W(NtBu)2(NMe2)2 adsorbed on bare NiSi(010), in the setting Pnma, whose b is the shortest axis, 0.44 intact molecules per nm² by vdW-DF2 (remark: partly dissociated, with a bond stretched by over 18%; the thin slab distorts; the surface is metastable, as it has a lower form) -> shortest W(adsorbate)-Ni(surface) bond length 2.59 Å
WF6 adsorbed on bare NiAl(110), coverage 1.08 per nm², intact by rev-vdW-DF2 (remark: partly dissociated, with a bond stretched by over 18%; at best metastable, as a reacted form is lower in r2SCAN+rVV10) -> shortest W(adsorbate)-Ni(surface) bond length 2.37 Å